DFT results

- amorphous HfO2 with 6.7 OH/nm², reaction O-[C3H9Si]* + LaCp3 → O-La(C5H5)2* + [C3H9Si]C5H5 (LaCp3 = tris(cyclopentadienyl)lanthanum) at a full inhibitor layer of (dimethylamino)trimethylsilane (bound by SiMe3(NMe2) + H* → SiC3H9* + C2H7N; 2.5 per nm²), in-plane cell area 1.19 nm², pressure of the gas 10 Pa: transition-state theory on rev-vdW-DF2//r²SCAN+rVV10 (remark: not checked against measurements; one patch of a glass that a learned potential made; with estimated vibrations) log10 of the net turnover frequency in s⁻¹ at 150 °C, neglecting competing reactions -28.0, log10 of the net turnover frequency in s⁻¹ at 250 °C, neglecting competing reactions -23.1, log10 of the net turnover frequency in s⁻¹ at 350 °C, neglecting competing reactions -19.7
- bare W(110) slab, reaction [C6H5N]H* + Mo(NtBu)2(NMe2)2 → [C6H5N]Mo(NtBu)2(NMe2)* + HNMe2 (Mo(NtBu)2(NMe2)2 = bis(tert-butylimido)bis(dimethylamido)molybdenum) at a full inhibitor layer of aniline (bound by aniline → C6H6N* + ½ H2; 2.7 per nm²), less one molecule per cell,, in-plane cell area 1.48 nm², pressure of the gas 10 Pa: transition-state theory on optB88-vdW//r²SCAN+rVV10 (remark: not checked against measurements; with estimated vibrations) log10 of the net turnover frequency in s⁻¹ at 150 °C, neglecting competing reactions 0.8, log10 of the net turnover frequency in s⁻¹ at 250 °C, neglecting competing reactions -0.6, log10 of the net turnover frequency in s⁻¹ at 350 °C, neglecting competing reactions -1.5
- Ru(0001) with a (2×2) overlayer of 0.25 ML O in hcp hollow sites, reaction HfCp(NMe2)3 → Hf(C5H5)(NMe2)2* + NMe2* (HfCp(NMe2)3 = (cyclopentadienyl)tris(dimethylamido)hafnium), in-plane cell area 1.01 nm², pressure of the gas 10 Pa: transition-state theory on optB88-vdW//r²SCAN+rVV10 (remark: r2SCAN+rVV10 missed its lab check on sticking probabilities; crowded by its periodic images; the adsorbed molecule has a nearly broken bond; the product can fall back, so it assumes a further step that takes 1 s) log10 of the net turnover frequency in s⁻¹ at 150 °C, neglecting competing reactions 4.1, log10 of the net turnover frequency in s⁻¹ at 250 °C, neglecting competing reactions 4.0, log10 of the net turnover frequency in s⁻¹ at 350 °C, neglecting competing reactions 1.0, log10 of the net turnover frequency in s⁻¹ at 450 °C, neglecting competing reactions -1.7
- amorphous SiO2 with 4.1 OH/nm², reaction O-H* + HfCl4 → O-HfCl3* + HCl at a full inhibitor layer of (dimethylamino)dimethyl(octyl)silane (bound by SiMe2(nOct)(NMe2) + H* → SiC10H23* + C2H7N; 2.8 per nm²), in-plane cell area 1.45 nm², pressure of the gas 10 Pa: transition-state theory on ωB97M-V//r²SCAN+rVV10 (remark: not checked against measurements; one patch of a glass that a learned potential made; the slab has a lower form; with estimated vibrations) log10 of the net turnover frequency in s⁻¹ at 150 °C, neglecting competing reactions -14.5, log10 of the net turnover frequency in s⁻¹ at 250 °C, neglecting competing reactions -11.9, log10 of the net turnover frequency in s⁻¹ at 350 °C, neglecting competing reactions -10.1
- TiN(100) (clean surface), reaction EtI → C2H4I* + H* (by C-H scission, with the H going to the surface's N; EtI = iodoethane), in-plane cell area 1.16 nm², pressure of the gas 10 Pa: transition-state theory on rev-vdW-DF2//r²SCAN+rVV10 (remark: this method missed its lab check on sticking probabilities; a lower path may exist; the product can fall back, so it assumes a further step that takes 1 s; with estimated vibrations) log10 of the net turnover frequency in s⁻¹ at 150 °C, neglecting competing reactions -16.7, log10 of the net turnover frequency in s⁻¹ at 250 °C, neglecting competing reactions -16.0, log10 of the net turnover frequency in s⁻¹ at 350 °C, neglecting competing reactions -15.4, log10 of the net turnover frequency in s⁻¹ at 450 °C, neglecting competing reactions -15.0
- bare Cu(100), reaction [C4H9S]* + MoCl5 → Cl* + [C4H9S]MoCl4 at a full inhibitor layer of butanethiol (bound by BuSH → C4H9S* + ½ H2; 5.9 per nm²), 1.01 nm² cell, gas at 10 Pa: transition-state theory on optB88-vdW//r²SCAN+rVV10 (remark: not checked against measurements; a lower path may exist; an inhibitor lifts off the surface, over an unknown barrier; each molecule is taken to wait as the bound ion; from a constrained structure, not a true saddle; includes a rearrangement of the surface; other bonds change too; the adsorbed precursor is ionized, so this holds only at about one per cell; the top may be a constrained point on the way into the layer; with estimated vibrations) log10 of the net turnover frequency in s⁻¹ at 250 °C, neglecting competing reactions -9.5, log10 of the net turnover frequency in s⁻¹ at 400 °C, neglecting competing reactions -7.6, log10 of the net turnover frequency in s⁻¹ at 550 °C, neglecting competing reactions -6.3